DFT results

[r2SCAN+rVV10] NbP2Se8 (space group P-4n2): B/G = 3.07, v_l = 2.35 km s⁻¹, transverse elastic wave velocity v_t = 1.12 km s⁻¹, mean acoustic wave velocity = 1.26 km s⁻¹, Debye temperature T_D = 124 K, glass limit of κ_lat = 0.28 W m⁻¹ K⁻¹
[r2SCAN+rVV10] C₁₂H₁₂Dy₂N₂O₁₆ (space group P1̄): B/G = 2.11, v_l = 4.40 km s⁻¹, transverse elastic wave velocity v_t = 2.37 km s⁻¹, mean acoustic wave velocity = 2.65 km s⁻¹, Debye temperature T_D = 369 K, glass limit of κ_lat = 1.1 W m⁻¹ K⁻¹